Calculated properties

formula  space group  system  method  remark  result
PbSrSn₂O₆  Fm3̄m  -  DFT-PBEsol  -  E_f -1.86 eV per atom
Mn₆PtAl₂  P6̄2m  pressure: 15 GPa  DFT-PBEsol  doubtful  density of electronic states g(E) within roughly 0.2 eV on either side of the Fermi level 1.102 states/eV per atom